Simulation summary

Compound & System & Functional & Remark & Result \\
\hline
amorphous SiO2 with 4.1 OH per nm² & reaction O-H* + Ru(EtCp)2 → O-Ru(EtCp)* + EtCpH (Ru(EtCp)2 = bis(ethylcyclopentadienyl)ruthenium) at a full inhibitor layer of HCOOH (bound by HCOOH + OH* → CHO2* + H2O; 4.1 per nm²), less one molecule per cell,, 1.45 nm² cell & optB88-vdW//r²SCAN+rVV10 & not checked against measurements; from a constrained structure, not a true saddle; one patch of a glass that a learned potential made; the slab has a lower form & transition-state energy (relative to the separated reactants) 1.67 eV; activation barrier (from the adsorbed state) 2.70 eV \\
pristine Cu(110) & reaction Hf(NMe2)4 → C8H23HfN4* + H* (by C-H scission; Hf(NMe2)4 = tetrakis(dimethylamido)hafnium) at a full inhibitor layer of butanethiol (bound by BuSH → C4H9S* + ½ H2; 5.6 per nm²), less one molecule per cell,, surface cell area 1.08 nm² & rev-vdW-DF2//r²SCAN+rVV10 & not checked against measurements; the inhibitors move aside, over an unknown barrier & transition-state energy (relative to the separated reactants) 1.48 eV; activation barrier (from the adsorbed state) 2.15 eV \\
bare Ru(0001) & reaction [C4H9S]* + AlMe3 → Me* + [C4H9S]AlMe2 (AlMe3 = trimethylaluminium) at a full inhibitor layer of butanethiol (bound by BuSH → C4H9S* + ½ H2; 5.7 per nm²), 1.57 nm² cell & r²SCAN+rVV10 & not checked against measurements; from a constrained structure, not a true saddle; the top may be a constrained point on the way into the layer & transition-state energy (relative to the separated reactants) 1.43 eV \\
amorphous ZrO2 & reaction Zr-O + H2 → Zr-H + H-O of one molecule with one Zr-O bond, lowest found in a search over such bonds & PBE0-D3(BJ) on r²SCAN+rVV10 geometries & barely checked against measurements; a learned potential made the glass; probably about 0.2 eV too low, to judge by coupled cluster on molecules; the search is unsure in glasses with a metal; the attacked bond doesn't fully break; a higher saddle may lie on the way & transition-state energy (relative to the free gas and the empty glass) 0.85 eV \\
a-Si3N4 with 4.3 NH2/nm² and 4.3 NH/nm² & reaction [C2H3O2]* + Hf(NMe2)4 → NMe2* + [C2H3O2]Hf(NMe2)3 (Hf(NMe2)4 = tetrakis(dimethylamido)hafnium) at a full inhibitor layer of acetic acid (bound by AcOH + NH2* → C2H3O2* + NH3; 4.3 per nm²), surface cell area 1.16 nm² & optB88-vdW//r²SCAN+rVV10 & not checked against measurements; an unconfirmed saddle; its edge-sharing tetrahedra may be unusually reactive; one patch of a glass that a learned potential made; the slab has a lower form & transition-state energy (relative to the separated reactants) 0.65 eV; activation barrier (from the adsorbed state) 1.74 eV \\
bare W(110) & reaction [S]* + Ta(NMe2)5 → NMe2* + [S]Ta(NMe2)4* (Ta(NMe2)5 = pentakis(dimethylamido)tantalum) at a full inhibitor layer of butanethiol (bound by BuSH → C4H9* + S* + ½ H2; 2.7 per nm²), less one molecule per cell,, 1.48 nm² cell & r²SCAN+rVV10 & not checked against measurements; from a constrained structure, not a true saddle & transition-state energy (relative to the separated reactants) -0.16 eV; activation barrier (from the adsorbed state) 1.07 eV \\
OH-terminated amorphous HfO2 (6.7 OH nm⁻²) & reaction [CH3S]* + HfCp(NMe2)3 → NMe2* + [CH3S]Hf(C5H5)(NMe2)2 (HfCp(NMe2)3 = (cyclopentadienyl)tris(dimethylamido)hafnium) at a full inhibitor layer of methanethiol (bound by MeSH + OH* → CH3S* + H2O; 3.3 per nm²), less one molecule per cell,, surface cell area 1.19 nm² & optB88-vdW//r²SCAN+rVV10 & not checked against measurements; one patch of a glass that a learned potential made & transition-state energy (relative to the separated reactants) -0.26 eV; activation barrier (from the adsorbed state) 1.19 eV; reaction energy (from the separated reactants to the adsorbed products) -1.05 eV; reaction energy (from the separated reactants to the separated products) 0.19 eV \\
pristine Mo(110) & reaction Mo(cht)(CO)3 → Mo(cht)(CO)2* + CO* (Mo(cht)(CO)3 = tricarbonyl(cycloheptatriene)molybdenum) at a full inhibitor layer of pyridine (bound by pyridine → C5H4N* + ½ H2; 4.6 per nm²), less one molecule per cell,, surface cell area 1.54 nm² & r²SCAN+rVV10 & not checked against measurements; from a constrained structure, not a true saddle; the inhibitors move aside, over an unknown barrier; the top may be a constrained point on the way into the layer & transition-state energy (relative to the separated reactants) 0.56 eV; shift of the transition-state energy by the inhibitor (inhibited less uninhibited surface, each at its best site) 6.17 eV \\
OH-terminated amorphous Al2O3 (7.2 OH nm⁻²) & reaction Mo(cht)(CO)3 → Mo(cht)(CO)2* + CO (Mo(cht)(CO)3 = tricarbonyl(cycloheptatriene)molybdenum) at a full inhibitor layer of butylphosphonic acid (bound by BuPO3H2 + OH* → PC4H10O3* + H2O; 5.4 per nm²), surface cell area 1.11 nm² & r²SCAN+rVV10 & not checked against measurements; from a constrained structure, not a true saddle; one patch of a glass that a learned potential made; the reference layer relaxed to a lower form; the slab has a lower form & transition-state energy (relative to the separated reactants) 12.71 eV; activation barrier (from the adsorbed state) 13.48 eV; shift of the transition-state energy by the inhibitor (inhibited less uninhibited surface, each at its best site) 12.51 eV \\
bare TiN(100) surface & reaction [C2H5O]* + Ru(PhEt)(Et-chd) → [C2H5O]Ru(PhEt)* + Et-chd (Ru(PhEt)(Et-chd) = (1-ethyl-1,4-cyclohexadiene)(ethylbenzene)ruthenium) at a full inhibitor layer of ethanol (bound by EtOH → C2H5O* + ½ H2; 6.7 per nm²), surface cell area 1.78 nm² & rev-vdW-DF2//r²SCAN+rVV10 & not checked against measurements; from a constrained structure, not a true saddle & transition-state energy (relative to the separated reactants) 5.61 eV \\